DFT results

LaAu$_4$Cd$_3$ (space group P4/mmm, tetragonal) by PBEsol (remark: without LO-TO splitting) → highest phonon wavenumber at q = 0 (without LO–TO splitting) 193 cm-1